First-principles data

crystal & symmetry & theory & result \\
\hline
AlGa3N4 & Pmn21 & DFT (r2SCAN) & crystal density 5.45 g/cc; formation energy with respect to competing phases 2 meV per atom; atomization energy per atom 4.80 eV atom⁻¹ \\
YAlSe3 & P21/c & G0W0 with the Bethe-Salpeter equation (from r2SCAN) & lowest zero-momentum exciton energy EX (G0W0/BSE) 3.07 eV; calculated exciton binding energy Eb accounted for in the optical band gap 0.26 eV \\
Mg4TeSe3 & Pmn21 & HSEsol & average volume per atom 27.5 Å3/atom \\
CuGePS & R3m & DFT (r2SCAN) & average volume per atom 18.7 Å3/atom \\